DFT results

Calculations on cubic V₆PS (Pm3̄) with DFT-r2SCAN yield a ΔHf of -0.59 eV/atom.

Calculations on monoclinic Ba₂GeO₃ (Pm) with DFT-r2SCAN yield a ΔHf of -2.44 eV/atom.

Calculations on GaSnNO4 (Pc) with r²SCAN+rVV10 yield a ΔHf of -1.58 eV/atom.

Calculations on tetragonal W₅AuBi (I4/mmm) with DFT-r2SCAN yield a ΔHf of 0.20 eV/atom.

With DFT-r2SCAN, we obtain for tetragonal Ta₄WFe (P4/mmm) a ΔHf of -0.05 eV/atom.

With DFT-r2SCAN, we obtain for ReMn3Al2Ge2 (P-4m2) a ΔHf of -0.09 eV/atom.

Calculations on NiTeO4 (P21/c) with r²SCAN+U yield a ΔHf of -1.22 eV/atom.

With r²SCAN+U, we obtain for monoclinic Cu₂Au₂TiO₄ (P2/m) a ΔHf of -1.33 eV/atom.

With r²SCAN+rVV10, we obtain for rhombohedral BiAl₂Se₅ (R3̄m) a ΔHf of -0.57 eV/atom.

Calculations on tetragonal Cs₂InGaO₄ (I4̄) with DFT-r2SCAN yield a ΔHf of -1.82 eV/atom.

With DFT-r2SCAN, we obtain for orthorhombic Ti₃Sn a ΔHf of -0.34 eV/atom.

Calculations on MgFe2Ni3Sb3 (P3m1) with DFT-r2SCAN yield a ΔHf of -0.20 eV/atom.

Calculations on monoclinic CsV₃Se₃ (P2₁/m) with r²SCAN+rVV10 yield a ΔHf of -1.03 eV/atom.

With r²SCAN+rVV10, we obtain for triclinic InSbSiSe₅ (P1̄) a ΔHf of -0.48 eV/atom.

Calculations on orthorhombic Bi₂O₃ (bismuth sesquioxide) (Pnma) with DFT-r2SCAN yield a ΔHf of -1.17 eV/atom. In the lab, Bi2O3 (monoclinic, P21/c) shows a formation enthalpy of -574 kJ/mol (298 K).

Calculations on hexagonal SrNiPd₄ (P6̄m2) with DFT-r2SCAN yield a ΔHf of -0.30 eV/atom.